{"compound": "HgAl2S4", "space_group": "I41/amd", "system": "Bi substituting for Hg, 1 in 4", "method": "PBE+D3", "remark": "doubtful", "calculated largest energy gap near the Fermi level [eV]": 0.545}
{"compound": "Mg2CdZnO4", "space_group": "P4mm", "system": "Au substituting for Zn, 1 in 4", "method": "DFT (PBE)", "calculated largest energy gap near the Fermi level [eV]": 0.326, "calculated HOMO-LUMO energy gap ΔEHL [eV]": 0.000}
{"compound": "In₂GaAlO₆", "space_group": "P6̄m2", "system": "V_O⁰ defect (next to 3 Ga), 30-atom cell", "method": "PBE0@PBE", "calculated largest energy gap near the Fermi level [eV]": 2.934, "calculated HOMO-LUMO energy gap ΔEHL [eV]": 2.934}
{"compound": "Hf2GeSiO8", "space_group": "C2", "method": "PBE0@PBE", "calculated largest energy gap near the Fermi level [eV]": 7.372, "calculated HOMO-LUMO energy gap ΔEHL [eV]": 7.372}